Simulation summary

When the gas-phase reaction AsMe3 → AsMe2 + Me is calculated with PBE0-D3(BJ), the As-C internuclear distance to the outgoing ligand in the undissociated reactant is 1.963 Å, the Σ(Wiberg-Mayer bond orders) to the leaving ligand is 0.97, the relaxed bond stiffness (inverse compliance) of the bond being cleaved is 248 N/m, the net charge on the dissociating ligand in the undissociated reactant from Bader analysis is -0.30 e and the D_e (frozen fragment geometries) is 314 kJ mol⁻¹. When the gas-phase reaction AsMe2Ph → AsMe2 + Ph is calculated with PBE0-D3(BJ), the As-C internuclear distance to the outgoing ligand in the undissociated reactant is 1.956 Å, the Σ(Wiberg-Mayer bond orders) to the leaving ligand is 0.94, the relaxed bond stiffness (inverse compliance) of the bond being cleaved is 259 N/m, the net charge on the dissociating ligand in the undissociated reactant from Bader analysis is -0.34 e and the D_e (frozen fragment geometries) is 329 kJ mol⁻¹. We ran PBE0-D3(BJ) on the gas-phase reaction As(iBu)Cl2 → AsCl2 + iBu and found that its As-C internuclear distance to the outgoing ligand in the undissociated reactant is 1.962 Å, its Σ(Wiberg-Mayer bond orders) to the leaving ligand is 0.96, its relaxed bond stiffness (inverse compliance) of the bond being cleaved is 231 N/m, its net charge on the dissociating ligand in the undissociated reactant from Bader analysis is -0.19 e and its D_e (frozen fragment geometries) is 292 kJ mol⁻¹. When the gas-phase reaction As(vinyl)3 → As(vinyl)2 + vinyl is calculated with PBE0-D3(BJ), the As-C internuclear distance to the outgoing ligand in the undissociated reactant is 1.944 Å, the Σ(Wiberg-Mayer bond orders) to the leaving ligand is 0.95, the relaxed bond stiffness (inverse compliance) of the bond being cleaved is 248 N/m, the net charge on the dissociating ligand in the undissociated reactant from Bader analysis is -0.34 e and the D_e (frozen fragment geometries) is 319 kJ mol⁻¹.